Simulation summary

BaNi(CO3)2 [R-3] by r2SCAN+U → spacing between the uppermost valence band and the next one of like spin 0.00 eV
Ag2Cu(NO3)4 [P-1] by r2SCAN → average QTAIM charge of Ag 0.81 e, average QTAIM charge of Cu 1.25 e, average QTAIM charge of N 0.90 e, average QTAIM charge of O -0.54 e
Y5Sb4Se [Immm] by r2SCAN+rVV10 → N(E_F) with SOC 0.22 per eV per atom
Pd6Cu5In [Cmmm] by r2SCAN → interband contribution to ε_2 at 3 eV 9.5, interband contribution to ε_2 at 5 eV 5.6
LiNi6O6F [I4/mmm] by r2SCAN+U → average QTAIM charge of Li 0.91 e, average QTAIM charge of Ni 1.30 e, average QTAIM charge of O -1.31 e, average QTAIM charge of F -0.86 e
Ca2AgZn4Al3 [P-4m2] by r2SCAN → ratio of absorption cross-section to particle volume for a small sphere suspended in water at wavelengths of 400 to 700 nm 21 μm²/μm³, ratio of absorption cross-section to particle volume for a small sphere suspended in water at wavelengths of 700 to 1350 nm 4.3 μm²/μm³
Au9InBi2 [P-1] by r2SCAN → Au 5d PDOS per atom integrated over occupied states 9.7, gold 5d band centre (filled states only, Fermi level at zero) -4.39 eV, In 5s PDOS per atom integrated over occupied states 1.4, indium 5s band centre (filled states only, Fermi level at zero) -5.74 eV, In 5p PDOS per atom integrated over occupied states 2.2, indium 5p band centre (filled states only, Fermi level at zero) -4.03 eV
Na3SeF [Pm-3m] by r2SCAN → m*_DOS (electrons) 0.29 mₑ, effective density of states for electrons at T = 300 K 3.9e+18 per cm³, spacing of the two lowest CBs 2.70 eV, hole eff. mass 1.2 mₑ, hole density-of-states effective mass 5.3 mₑ, 300 K effective density of valence-band states N_V 3.1e+20 per cm³